According to DFT-HSE06, a •N≡Al2Ga dangling bond with an added F, near the interface of SiO2 on polar-face Al0.25Ga0.75N (1.0 Å into the Al0.25Ga0.75N from interface 2, the N face, (000-1), of Al0.25Ga0.75N against SiO2) (remark: one site in one model; shallow levels aren't counted; a lower structure may be missing; the passivant doesn't stay bonded at the defect; the defect moves or rebonds away from this site) has an energetically favoured charge state with E_F at the top of the Al0.25Ga0.75N valence band of 0.00 e and a most stable defect charge when the Fermi energy is at the bottom of the Al0.25Ga0.75N conduction band of -2 e.
According to DFT-r2SCAN, Si on Ga's site with added H near the interface of Si3N4 on the polar faces of Al0.25Ga0.75N (3.2 Å into the Al0.25Ga0.75N from interface 1, the metal face, (0001), of Al0.25Ga0.75N against Si3N4) (remark: one site in one model; shallow levels aren't counted; the passivant doesn't stay bonded at the defect; its depth differs with its charge) has an energetically favoured charge state with E_F at the top of the Al0.25Ga0.75N valence band of 2 e and a most stable defect charge when the Fermi energy is at the bottom of the Al0.25Ga0.75N conduction band of 0.00 e.
At the DFT-HSE06 level, nitrogen vacancy near the Al2O3/Al0.25Ga0.75N(0001) interface (4.0 Å into the Al0.25Ga0.75N from interface 1, the Ga face, (0001), of Al0.25Ga0.75N against Al2O3) (remark: one site in one model; shallow levels aren't counted) shows an energetically favoured charge state with E_F at the top of the Al0.25Ga0.75N valence band of 3 e and a most stable defect charge when the Fermi energy is at the bottom of the Al0.25Ga0.75N conduction band of -1 e.